DFT results

Calculations on Mo diffusion along the Σ5 (210)[001] symmetric tilt grain boundary in fcc Ir with PBEsol (remark: the same calculation in r2SCAN missed its lab check) yield a segregation energy relative to the most stable site in bulk Ir (negative = favourable) of -0.10 eV.